Computed values

We ran r2SCAN+rVV10 on ordered RhSb0.25As0.75 (Pm, monoclinic) and found that its E_f is -0.52 eV atom⁻¹.

We ran DFT-r2SCAN on LiIr2Si2 (I4/mmm, tetragonal) and found that its E_f is -0.70 eV atom⁻¹.

When CsY4Th3As6Te2 (R-3m, rhombohedral) is calculated with DFT-r2SCAN, the E_f is -1.68 eV atom⁻¹.

We ran DFT-r2SCAN on ReAu11Bi6Sb12Te6 (P3, trigonal) and found that its E_f is -0.04 eV atom⁻¹.

We ran r2SCAN+rVV10 on PbSn3Nb4O12F4 (P2/c, monoclinic) and found that its E_f is -2.60 eV atom⁻¹.

We ran DFT-r2SCAN on CaSe (P63/mmc, hexagonal) and found that its E_f is -2.25 eV atom⁻¹. Measurements on CaSe (cubic, Fm-3m) find a formation enthalpy of -1.89 eV/atom.

We ran DFT-HSE06 on InAt (Fm-3m, cubic) and found that its E_f is -0.40 eV atom⁻¹.

We ran DFT-r2SCAN on Ba2Nb2O5N (I4/mmm, tetragonal) and found that its E_f is -2.85 eV atom⁻¹.

We ran r2SCAN+rVV10 on NbTe4 (P4/mcc) and found that its E_f is -0.37 eV atom⁻¹.

When Sc4V2O11 (P-1, triclinic) is calculated with r2SCAN+U, the E_f is -3.30 eV atom⁻¹.

We ran vdW-DF3-opt2 on rock-salt PbSe (Fm-3m, cubic) and found that its E_f is -0.56 eV atom⁻¹. Experimentally, it has a formation enthalpy of -100.3 kJ/mol (single crystal, from cell data at 490-600 K, recalculated to 298.15 K, electrochemical cell).

We ran DFT-r2SCAN on SmPd6Ge4 (P-6m2, hexagonal) and found that its E_f is -0.68 eV atom⁻¹.

We ran DFT-PBEsol on Lu3Au3Sb4 (I-43d, cubic) and found that its E_f is -0.75 eV atom⁻¹.

When Y2FeTiO6 (P21/c, monoclinic) is calculated with DFT-r2SCAN, the E_f is -3.24 eV atom⁻¹.

We ran DFT-r2SCAN on Sr2InAlO5 (Ima2, orthorhombic) and found that its E_f is -2.82 eV atom⁻¹.

We ran r2SCAN+rVV10 on La27As22Te7 (C2/m, monoclinic) (without spin polarization) and found that its E_f is -1.81 eV atom⁻¹.